Al₂CTe (No. 160), (112̄0) surface plane, 9.0 Å film by PBE → surface energy 0.39 J/m²
Heusler AlMn₂V, (110) surface plane, 6.1 Å film by PBEsol (remark: doubtful) → surface energy 2.79 J/m²
AlGaPSb (No. 160), (112̄0) surface plane, 8.3 Å film by PBE → surface energy 0.49 J/m²
ZnNaP (No. 129), (100) surface plane, 8.0 Å film by PBE+D3(BJ) (remark: doubtful: it includes the strain energy of another functional's geometry) → surface energy 0.81 J/m²
AsSbSTe2 (C2/m), (010) surface, 8.1 Å film by PET-MAD-S 1.6 (machine-learned potential) → surface energy 0.08 J/m²
GaBNSb (R3m), (11-20) surface, 7.0 Å film by LDA (remark: doubtful: it includes the strain energy of another functional's geometry) → surface energy 0.62 J/m²
Li2PdAl (F-43m), (110) surface, 4.3 Å film by PBE → surface energy 0.85 J/m²
HgCd₅Se₃Te₃ (No. 8), (010) surface plane, 6.7 Å film by Stillinger-Weber (force field) → surface energy 0.65 J/m²
Al₂CuIr (No. 67), (110) surface plane, 6.5 Å film by PBE → surface energy 1.60 J/m²
matlockite-type SrFCl (No. 129), (100) surface plane, 6.2 Å film by vdW-DF2 (remark: doubtful: it includes the strain energy of another functional's geometry) → surface energy 0.71 J/m²
orthorhombic InS, (010) surface plane, 5.3 Å film by PBEsol → surface energy 0.61 J/m²
Cu3Si (I4/mmm), (100) surface, 7.2 Å film by PBEsol → surface energy 1.63 J/m²
Cu2Al5 (P-1), (010) surface, 17.0 Å film by PBE+D3(BJ) (remark: doubtful: it includes the strain energy of another functional's geometry) → surface energy 1.49 J/m²
ordered Zr₀.₅Ti₀.₅C (No. 59), (010) surface plane, 6.8 Å film by r2SCAN (remark: doubtful: it includes the strain energy of another functional's geometry) → surface energy 1.62 J/m²
NbVCN (No. 156), (112̄0) surface plane, 4.4 Å film by PBE → surface energy 2.61 J/m²
ZrTiO4 (C2/m), (100) surface, 5.1 Å film by rigid-ion Morse (force field) → surface energy 1.63 J/m²